Computed values

* tetragonal TiAlN$_2$ (P-4m2): MACE-MPA-0 (machine-learned potential) bulk modulus B 183 GPa
* trigonal HfNbCN (P3m1): DFT (PBEsol) bulk modulus B 291 GPa
* MgZnSSe (P3m1), -1.5% biaxial strain in the (0001) plane: DFT (PBEsol) bulk modulus B 65 GPa
* zincblende InP: DFT (PBEsol) bulk modulus B 66 GPa [experiment: bulk modulus = 71.1 GPa (zincblende, single crystal, 300 K, from measured elastic constants, ultrasonic wave velocities)]
* tetragonal ordered ZnS$_{0.5}$Se$_{0.5}$ (P-4m2), -1% biaxial strain in the (001) plane: DFT (PBEsol) bulk modulus B 75 GPa
* TaRuRhAl (P4mm): DFT (PBEsol) bulk modulus B 235 GPa
* RhGa (P213): PET-OMAD-S (machine-learned potential) bulk modulus B 177 GPa
* Ir3Cu (P-6m2): PET-OMAD-S (machine-learned potential) bulk modulus B 305 GPa
* L21 ZrCu$_2$In: DFT (PBEsol) bulk modulus B 133 GPa
* hcp Sr: PET-OMAD-S (machine-learned potential) bulk modulus B 12 GPa [experiment: Sr (fcc, Fm-3m): bulk modulus = 11.61 GPa (298 K, annealed)]
* cubic YScCu$_2$ (Fm-3m): DFT (PBEsol) bulk modulus B 86 GPa
* trigonal ordered Cd$_{0.5}$Hg$_{0.5}$S (P3m1): DFT (PBEsol) bulk modulus B 61 GPa
* chalcopyrite ZnSnP$_2$ (I-42d): PET-OMAD-S (machine-learned potential) bulk modulus B 70 GPa [experiment: bulk modulus = 69.4 GPa (chalcopyrite, 298 K)]
* zinc-blende CdTe (F-43m): DFT (PBEsol) bulk modulus B 41 GPa [experiment: bulk modulus = 44.5 GPa (zincblende)]
* trigonal CdP$_2$O$_6$ (P-31m): DFT (PBEsol) bulk modulus B 180 GPa
* C15 HfMo$_2$: PET-OMAD-S (machine-learned potential) bulk modulus B 183 GPa
* β-cristobalite SiO$_2$ (I-42d), at 8 GPa: DFT (PBEsol) bulk modulus B 51 GPa [experiment: SiO2 (amorphous) at ambient pressure: bulk modulus = 36 GPa (adiabatic)]
* trigonal ordered Sc$_{0.5}$Al$_{0.5}$N (P3m1), +2.4% biaxial strain in the (0001) plane: DFT (PBEsol) bulk modulus B 101 GPa
* rhombohedral TaNbMoC$_2$ (R3m): DFT (r2SCAN) bulk modulus B 285 GPa
* K4HBr3 (Pm-3m): PET-OMAD-S (machine-learned potential) bulk modulus B 15 GPa
* zincblende AlP, at 4 GPa: DFT (PBEsol) bulk modulus B 103 GPa [experiment: AlP (F-43m) at ambient pressure: bulk modulus = 95 GPa]
* cubic NbRu$_2$Al (Fm-3m): DFT (PBEsol) bulk modulus B 251 GPa
* rhombohedral NaMoO$_2$ (R-3m): DFT (PBEsol) bulk modulus B 169 GPa
* B2 YTl: DFT (PBEsol) bulk modulus B 61 GPa